Calculated properties

compound & symmetry & system & method & remark & initial-state contribution to the C 1s XPS binding-energy shift from the pristine crystal, averaged over 3 atoms 2.1 Å from the defect centre [eV] & initial-state contribution to the C 1s XPS binding-energy shift from the pristine crystal, averaged over 3 atoms 2.2 Å from the defect centre [eV] \\
\hline
4H-carborundum & No. 186 & interstitial Fe atom (Fe_i), 4H, q = +2 & r2SCAN & such values missed their lab check & 1.45 & 1.65 \\